Computed values

PdBaS2 (Cmcm, No. 63), -3% biaxial strain in the (001) plane
functional: DFT (LDA)
remark: doubtful
hole conductivity effective mass (directional harmonic mean): 0.996 mₑ

C16H6S6 (C2/c, No. 15), at 1.5 GPa
functional: DFT (LDA)
hole conductivity effective mass (directional harmonic mean): 1.070 mₑ

BaHfPb2O6 (F-43m)
functional: r²SCAN+rVV10
remark: doubtful
hole conductivity effective mass (directional harmonic mean): 1.792 mₑ

HgZnO2 (R-3m), -0.8% biaxial strain in the (10-10) plane
functional: optB88-vdW
remark: doubtful: a label or description may not fit the structure that was computed
hole conductivity effective mass (directional harmonic mean): 1.208 mₑ

scandium oxide chloride (ScOCl) (Pmmn, No. 59)
functional: vdW-DF-cx
remark: doubtful
hole conductivity effective mass (directional harmonic mean): 0.919 mₑ

Ga2Si2O7 (C2/m)
functional: TASK
hole conductivity effective mass (directional harmonic mean): 1.784 mₑ

Sn2Ta2O7 (C2/m)
functional: LAK
hole conductivity effective mass (directional harmonic mean): 0.914 mₑ

CS2 (P42/mnm), at 1 GPa
functional: HISS
remark: doubtful
hole conductivity effective mass (directional harmonic mean): 0.808 mₑ

C22H24S2 (P-1, No. 2)
functional: DFT (LDA)
remark: doubtful: the result may owe much to the strain of another method's geometry
hole conductivity effective mass (directional harmonic mean): 4.226 mₑ

Ca4BaTe3Se2 (Cm, No. 8), -1.2% biaxial strain in the (010) plane
functional: DFT-PBEsol
hole conductivity effective mass (directional harmonic mean): 0.348 mₑ
total energy per atom referenced to zero strain: 2.267 meV per atom
average in-plane stress (σxx + σyy)/2 (tensile > 0): -1.001 GPa

Cu2SiSe3 (Cc, No. 9)
functional: DFT-PBEsol
hole conductivity effective mass (directional harmonic mean): 0.162 mₑ
median optical transition energy E_med: 3.113 eV

wurtzite zinc monoselenide (P6_3mc, No. 186), -2.25% uniaxial strain along [1-100], other dimensions held
functional: MGGAC
hole conductivity effective mass (directional harmonic mean): 0.461 mₑ
experimental value: unstrained ZnSe (zincblende, F-43m): hole mass 0.6 m_e

anticotunnite dilithium oxide, at 8 GPa
functional: LAK
hole conductivity effective mass (directional harmonic mean): 1.571 mₑ

Li8SnGeO8 (Amm2), +4.5% shear strain between [010] and [001]
functional: mBJ
hole conductivity effective mass (directional harmonic mean): 2.019 mₑ

V2MoO8 (Cmm2), +0.75% uniaxial strain along [100]
functional: DFT-r2SCAN
hole conductivity effective mass (directional harmonic mean): 1.929 mₑ
total energy per atom referenced to zero strain: 0.586 meV per atom
applied uniaxial stress (σ > 0 for tension): 1.780 GPa

Cu3KRb2As2 (R-3m, No. 166)
functional: DFT-PBEsol
hole conductivity effective mass (directional harmonic mean): 1.010 mₑ
G_VRH: 8.88 GPa
aggregate Young's modulus Y (VRH): 23.86 GPa
elastic tensor component C11: 40.96 GPa
elastic tensor component C12: 13.07 GPa